Computed values

ωB97M-V//ωB97X-D3(BJ) predicts that the gas-phase dissociation MoCl3(NCMe)2⁺ → MoCl3(NCMe) + MeCN⁺ (NCMe: acetonitrile) (remark: not checked against measurements) has an E_diss at 0 K of 6.82 eV. r2SCAN+rVV10 + spin-orbit coupling gives S vacancy in freestanding monolayer 1T-SnS2 (remark: such values missed their lab check) an E(0/-1) - E_VBM of 2.20 eV, an E_CBM - E(0/-1) of -0.24 eV, a position of the 0/-1 defect transition level relative to E_vac of -4.92 eV, an E(-1/-2) - E_VBM of 2.68 eV, an E_CBM - E(-1/-2) of -0.72 eV and a position of the -1/-2 defect transition level relative to E_vac of -4.44 eV. optB88-vdW//rev-vdW-DF2 predicts that the surface dissociation step AlHCl2* + * → AlHCl* + Cl* on Al/Ni-terminated NiAl(110) (remark: the same calculation in rev-vdW-DF2 missed its lab check; no saddle was found on the path) has an activation energy along the proposed path, from the adsorbed reactant of 0.51 eV and a highest energy on the proposed pathway, relative to the vapor-phase reactant of -1.34 eV. DD-RSH-CAM predicts that P_Ga in rhombohedral ZnInGaO4 [No. 160] (remark: a further charge may be stable) has a highest stable charge state of 2 e and a minimum stable charge state of 0.00 e. HISS gives V_O with added H near the a-HfO2/a-In2O3 interface (depth in a-HfO2 = 2.0 Å, relative to interface 1) (remark: one site in one model; a lower structure may be missing; the passivant doesn't stay bonded at the defect; not checked against measurements) an E_bind of H (isolated-atom reference, positive = stable against loss of the atom), EF at the amorphous In2O3 VBM of 6.52 eV, an energy released on binding a free H atom, with the Fermi level at mid-gap of amorphous In2O3 of 5.04 eV and an energy required to remove the H atom to a free atom, with the Fermi level at the CBM of amorphous In2O3 of 3.56 eV. HSE06 on r2SCAN+rVV10 geometries predicts that polar orthorhombic (Pca21) ZrO2 with Ce on 6.25% of the cation sites (clamped to the polar phase's (001) plane at 0% biaxial strain, in its own lowest orientation, one quasi-random Zr30Ce2O64 cell) (remark: not checked against measurements) has a theoretical band gap (counting any defect levels) of 3.97 eV. PBE0-D3(BJ)//ωB97X-D3(BJ) predicts that the gas-phase dissociative ionization e⁻ + H3PO4 → PO(OH)2 + OH⁺ + 2 e⁻ (parent molecule: phosphoric acid) (remark: not checked against measurements) has a reaction threshold energy from thermochemistry at 0 K of 17.93 eV. RPBE//rev-vdW-DF2 gives the reaction Mo(NH3)Cl3* → Mo(HCl)(NH2)Cl2* on Mo/N-terminated β-Mo2N(001) (remark: the surface itself rearranges; the barrier may be far too high, as the path may not begin at the reactant's lowest pose; only an estimate, as no saddle converged) an ETS − EIS, with the adsorbed reactant as initial state of 1.59 eV. TASK on r2SCAN geometries predicts that Si3Ge (P-4m2) doped with indium to 1.9×10²⁰ cm⁻³ (1.56% of the germanium sites) (periodically doped ordered alloy, neutral impurities, r2SCAN cell parameters from before doping, excluding SOC) (remark: not checked against measurements) has an unfolded spectral weight at the Fermi level of 68 %, an In character of the band at the Fermi surface of 5.1 % and a projected weight of the undoped band on the atom to be replaced, at the Fermi surface of 0.6 %. PBEsol predicts that Ruddlesden-Popper Sr3Ti2O7 with 1 La for Sr and 1 Sc for Ti in 2 formula units (lowest arrangement found, stress-free, space group P1, the ideal Ruddlesden-Popper cell's axes a ≤ b) (remark: not checked against measurements; the cell is polar, so this may be a frozen ferroelectric's response; includes local shifts around the defects) has a P_ionic from formal oxidation states of 12.2 μC/cm². optB88-vdW//rev-vdW-DF2 predicts that the surface dissociation step SiH2Cl* + * → SiH2* + Cl* on Co/Si-terminated CoSi2(110) (remark: not checked against measurements) has a reaction energy relative to isolated adsorbed species, without coadsorbate interactions of 0.10 eV. r2SCAN+rVV10 gives NF3 on pristine cubic (bixbyite) In2O3(111) (adsorbed as the whole molecule, 0.56 per square nanometre) (remark: not checked against measurements; at best metastable, as a reacted form is lower in r2SCAN+rVV10) an adsorption energy (negative if bound) of -0.45 eV. LAK ΔSCF on r2SCAN geometries gives an Al atom (bonded to 8 Ti at 2.65 to 2.84 Å; in the electrode's outer plane) in a stack of (001)-oriented monoclinic HfO2 between (001)-oriented Ti3AlC electrodes (remark: atoms' shifts narrowly missed their lab check; one small model of the interface; the stack's own moments are left out; the frozen core made Al's shifts 12% off in test molecules) a ΔBE (Al 2p, vs. electrode-interior mean) of -0.55 eV. r2SCAN + T-matrix and Boltzmann transport predicts that Bi_As in cubic GaAs (uncharged) (remark: this method missed its lab check) has a lattice heat conductivity for 1 × 10¹⁷ defects per cubic centimetre at 300 K of 42.5 W m-1 K-1, a κ_lat(300 K) at a defect concentration of 1×10¹⁸ cm⁻³ of 41.6 W m-1 K-1, a κL at 300 K with 1 × 10¹⁹ defects/cm³ of 36.8 W m-1 K-1, a phononic thermal conductivity at 300 K with 1 × 10²⁰ defects per cubic centimeter of 24.0 W m-1 K-1 and a 300 K lattice thermal conductivity at a defect density of 1E21 cm-3 of 10.1 W m-1 K-1. r2SCAN+rVV10 on rescaled rev-vdW-DF2 geometries predicts that one chlorine atom replacing a host atom in the outermost atomic plane of the stepped (211) face of iridium (Cl shifts off the site during geometry optimization) (remark: the same calculation in rev-vdW-DF2 missed its lab check on pure metals) has a ΔE for host + HCl(g) → host with Cl replacing one Ir + ½ H2(g) + Ir(s) of -1.05 eV and a segregation energy relative to the equivalent site 4.6 Å below the surface (negative if this site is favored) of -6.22 eV. RPBE//r2SCAN+rVV10 predicts that monoclinic HfO2(-111) bearing 2.3 terminal and 2.3 bridging OH groups per nm², after uptake of 6.1 HF per nm² (lateral cell area of 1.31 nm²) (remark: a rebuilt layer, which a real surface needn't reach) has a vacuum level offset between the modified and unmodified surfaces (modified minus unmodified), referenced to the bulk-like region of the slab of 0.18 eV. PBEsol ΔSCF on r2SCAN+rVV10 geometries gives a C atom (bonded to 3 H and C; 2.4 Å above the adsorbate-free surface's top heavy atom) of intact adsorbed Si(OEt)4 on (0001) face of ruthenium with 25% of its hcp hollows filled by oxygen in a 2×2 superstructure (at a coverage of 0.99/nm²) (remark: not checked against measurements; the hole is probably overscreened in this small cell) a core-level C 1s binding-energy shift (relative to C bonded to 3 H and C in gaseous Si(OEt)4, after adding the adsorbate-free surface's work function) of -0.42 eV. PBE0-D3(BJ) predicts that the gas-phase reaction MnCp(CO)3 → MnCp(CO)2 + CO (remark: this method missed its lab check; a ground state's spin is unsure) has an enthalpy of bond dissociation at 298 K of 200.7 kJ/mol and a ΔS of reaction at T = 298 K and p = 1 bar of 169 J/(mol K). r2SCAN + spin-orbit coupling + Boltzmann transport with a constant relaxation time gives cubic Ca3Pb [No. 221] (structure optimized with r2SCAN) (remark: the same calculation in r2SCAN missed its lab check on Hall coefficients for a constant mean free path; its Fermi surface is small, so slight doping could change this greatly; it has a gap, or nearly one, in some functional, so may be no metal; the lattice has imaginary phonons at 295 K in one or more functionals) an ordinary Hall coefficient for ωcτ ≪ 1 at 295 K (RH < 0 for electrons) of -48.3 ×10⁻¹⁰ m³/C. r2SCAN gives an In atom (bonded to 4 O at 2.01 to 2.12 Å) in In-Ga-Zn oxide (amorphous, 2:1:1 metal atomic ratio) (pristine structure from quench run 7) (remark: such values missed their lab check, which had only other elements; a learned potential made the glass) a nuclear quadrupole interaction constant C_Q(¹¹⁵In) of -260 MHz and an electric field gradient asymmetry parameter of 0.87. ωB97X-D3(BJ) gives the addition channel of the gas-phase MoO2Cl2 + SiH4 reaction leading to MoO(SiH3)(OH)Cl2 a molar reaction entropy ΔrS at T = 298 K and p = 1 bar of -133.1 J/(mol K) and a change in zero-point energy on reaction of 13.7 kJ/mol. r2SCAN on HSE06 geometries gives a vacancy of Si next to interstitial H in alpha-quartz SiO2 [P3221] (charge 0, spin 1/2, about C1 symmetry, nucleus: H with 1 O at 0.96 Å, part of the defect, 2.45 Å from the atom with the most spin) an isotropic ¹H HFCC a_iso of 0.26 MHz, a ¹H anisotropic hyperfine constant b (A∥ = a + 2b) of 4.78 MHz and a local spin population from Voronoi analysis of 0.000 electrons. ωB97M-V//ωB97X-D3(BJ) gives the gas-phase dissociation Ru(CO)2(N2)⁺ → Ru(CO)(N2)⁺ + CO (remark: not checked against measurements; unsure, as CCSD(T) disagrees) an E_diss at 0 K of 1.78 eV. PBEsol gives B_Ga in alpha-Ga2O3 (neutral charge state, relaxed off-site B configuration) a minimum principal value of the onsite force-constant tensor Φii of the boron atom of 13.1 eV/Å², an intermediate principal on-site spring constant k_mid of boron of 38.9 eV/Å² and a largest eigenvalue of the on-site force-constant matrix of B of 38.9 eV/Å². r2SCAN predicts that wurtzite GaN with Gd on 8.33% of the cation sites ((0001) film at +2% biaxial strain, one quasi-random Ga44Gd4N48 cell) (remark: not checked against measurements) has an a lattice parameter of 3.307 Å and a c-axis lattice parameter of 5.167 Å. one-shot HSE06 on r2SCAN+rVV10 orbitals and geometries gives a freestanding Hf0.5Zr0.5O2 membrane with (101) faces and 4 cation layers, derived from the polar oIII polymorph (Pca2_1) (Ps along c, interleaved Hf and Zr atomic layers, nothing adsorbed) (remark: not checked against measurements; the k-mesh can miss a band edge) an ionization energy at the positive polar face of 6.11 eV, an IP on the negative side of the polarization of 7.05 eV, an EA (positive polar face) of 1.55 eV, a χ (P⁻ surface) of 2.49 eV and a theoretical band gap (counting any surface states) of 4.57 eV. r2SCAN predicts that an O atom (bonded to 2 Ga and 1 Zn; 1.93 Å from the defect) at interstitial H (charge -1; as a hydroxyl; nearest metals Zn at 2.5 Å, Ga at 2.6 Å, Zn at 2.6 Å, Zn at 2.6 Å and Zn at 2.6 Å) in a-Ga-Zn-O (cation ratio Ga:Zn = 1:1) (remark: not checked against measurements; a learned potential made the glass; it may ionize in a larger cell; metals trap two of the electrons, and in HSE06 such forms are almost never as stable as charge +1; includes a lasting rearrangement of the glass; without the cell's charged background, about 0.2 eV higher per unit of positive charge; with the core hole its sign may differ) has an initial-state oxygen 1s core-electron binding energy minus its mean value in the film without defects of 0.30 eV and a defect-induced initial-state shift in the O 1s binding energy of the same atom of 0.23 eV. CCSD(T)//ωB97X-D3(BJ) gives Cl⁻ formation from gaseous BCl2(NH3) by electron-induced ion-pair dissociation, leaving BCl(NH3)⁺ (remark: not checked against measurements) a reaction threshold energy from thermochemistry at 0 K of 7.35 eV. r2SCAN+rVV10 predicts that Ag_2 cluster on Si(100)-(2×1) with H on both dimer atoms, one apiece (energetically best arrangement flat on the substrate) has a minimum Ag-Ag interatomic distance in the cluster of 2.53 Å, a d_min to surface H of 1.93 Å, a Q_Bader of the cluster of -0.08 e, a net Hirshfeld spin moment of the cluster of 0.0 μB and an adhesion energy relative to the free cluster frozen in its supported geometry (positive = bound) of 1.41 eV. DD-PBE0 on HSE06 geometries gives C_i in corundum (Al2O3) (charge +3, spin 1/2, about C1 symmetry, nucleus: C with 3 O at 1.36 to 1.38 Å and 1 Al at 2.24 Å, part of the defect and with the most spin) (remark: a lower, rearranged state exists) a ¹³C isotropic hyperfine parameter a_iso of 608 MHz, an axial component b of the carbon-13 hyperfine tensor (A∥ = a + 2b) of 74.3 MHz and a local spin population from Voronoi analysis of 0.660 electrons. PBEsol on rescaled r2SCAN geometries predicts that H_i in tetragonal NbAl3 [No. 139] (most favorable position, H surrounded by 1 Nb and 4 Al atoms, with respect to H in gaseous H2) (remark: not checked against measurements) has an energy of solution ΔE_sol (ZPE not included) of 0.33 eV and a ZPE-corrected solution energy (ZPE from r2SCAN) of 0.38 eV. rev-vdW-DF2//r2SCAN+rVV10 gives the reaction Al* + F* + Hacac(g) → Al(acac)* + HF(g) at the added Al atom (originally bonded to 5 F) on alpha-AlF3 (01-12) slab with one surplus AlF3 formula unit on the surface (lateral cell area of 1.92 nm²) (remark: not checked against measurements; a state may be metastable) a reaction energy of the ligand's uptake of -0.63 eV.